DFT results

Q: What does GFN1-xTB (tight binding) give for Ge6Si3Sn5 (R3m)?
A: The lowest optical phonon frequency at Γ (imaginary shown as negative) is 20.06 cm-1.